SevenNet-l3i5 (machine-learned potential) gives a Pt substitutional on Co (next to 1 Co, 2 Fe, 7 Ni and 2 Pd) in Co3Fe3Ni9Pd [Pm, #6] (1 in 6) a substitution energy E_sub of -0.2 eV.

HSE06 gives a Ga substitutional on Zn in Pt3Ti2Zn2 [R-3m, #166] (1 in 8) (remark: doubtful: it includes the strain energy of another functional's geometry) a substitution energy E_sub of -0.1 eV.

rev-vdW-DF2 predicts that a Ta substitutional on Mo in MoSe4Te4W3 [P-6m2, #187] (1 in 4) (remark: doubtful: it includes the strain energy of another functional's geometry) has a substitution energy E_sub of -0.9 eV.

PBEsol predicts that a S substitutional on O in Ca3OSi [Imma, #74] (1 in 6) has a substitution energy E_sub of 3.4 eV.

r²SCAN+D3(BJ)-ATM gives a Ru substitutional on Ga in rock-salt gallium(III) nitride [Fm-3m, #225] (1 in 16) (remark: doubtful: the run may have ended in a false, metastable or unconverged electronic or spin state) a substitution energy E_sub of 2.4 eV.

HSE06 predicts that Br substituting for Se in Cd2ZnSeTe2 [Cm] (1 in 6) (remark: doubtful: it includes the strain energy of another functional's geometry) has a substitution energy E_sub of 1.5 eV.

PBEsol predicts that Cl substituting for Te in MgPd7As2Te2 [I4/mmm] (1 in 4) (remark: doubtful) has a substitution energy E_sub of 0.5 eV.

HSE06 gives a Hg substitutional on Cu in CuS3ScSn [P21/m, #11] (1 in 6) (remark: doubtful: it includes the strain energy of another functional's geometry) a substitution energy E_sub of 2.5 eV.

rev-vdW-DF2 predicts that a Cl substitutional on Se (site 1 of 5) in MoS3Se5W3 [P3m1, #156] (1 in 15) (remark: doubtful) has a substitution energy E_sub of 0.9 eV.

r2SCAN predicts that a Nb substitutional on Ti in CoPdTi2 [P4/mmm, #123] (1 in 16) has a substitution energy E_sub of 0.5 eV.

LDA gives Se substituting for Te (site 5 of 7) in Bi2Sb4S2Te7 [P3m1] (1 in 21) (remark: doubtful: the cells may differ in a second way, such as a distortion that only some of them made, so their differences needn't come from the stated change) a substitution energy E_sub of -0.2 eV.

PBEsol gives Nb substituting for Ta in YTaGe [I4/mmm] (1 in 10) a substitution energy E_sub of -0.2 eV.

PBEsol predicts that a Si substitutional on Ge in Ge4TaZr5 [P4/m, #83] (1 in 12) has a substitution energy E_sub of -0.2 eV.

SevenNet-l3i5 (machine-learned potential) predicts that a Ti substitutional on Zr (next to 2 Nb and 6 Rh) in NbRh5Zr6 [C2/m, #12] (1 in 12) has a substitution energy E_sub of 0.0 eV.

HSE06 predicts that a N substitutional on B in hexagonal vanadium diboride (1 in 16) has a substitution energy E_sub of 4.3 eV.

r²SCAN+rVV10 predicts that Pd substituting for Mg (3-fold site) in Mg3BN3 [P63/mmc] (1 in 24) has a substitution energy E_sub of 4.0 eV.

r²SCAN+D3(BJ) gives a Si substitutional on Se in cinnabar-type mercuric selenide (1 in 12) a substitution energy E_sub of 2.4 eV.

HSE06 gives a C substitutional on N (site 1 of 2) in BIn3N4 [P63mc, #186] (1 in 16) a substitution energy E_sub of 3.2 eV.

r2SCAN predicts that Ca substituting for K in K2Na2ThO4 [C2/m] (1 in 6) has a substitution energy E_sub of -1.2 eV.

r2SCAN gives a C substitutional on B in B2Pt3 [R-3c, #167] (1 in 16) a substitution energy E_sub of 3.1 eV.

r2SCAN predicts that Ge substituting for Sb (3-fold site) in BaSb3 [C2/m] (1 in 24) has a substitution energy E_sub of 0.3 eV.

PET-OMAD-S+D3(BJ) (machine-learned potential) gives a Sb substitutional on As (site 4 of 7) in ordered InP0.125As0.875 [Cm, #8] (1 in 21) a substitution energy E_sub of 0.4 eV.

OFR2 gives a Sr substitutional on La in CoIn5La [P4/mmm, #123] (1 in 4) (remark: doubtful: it includes the strain energy of another functional's geometry) a substitution energy E_sub of 0.9 eV.

SevenNet-l3i5 (machine-learned potential) predicts that Ag substituting for Mn in PtMn [P4/mmm] (1 in 16) (remark: doubtful: it relaxed to a cell whose proportions differ from the given one's by over 8%) has a substitution energy E_sub of 1.1 eV.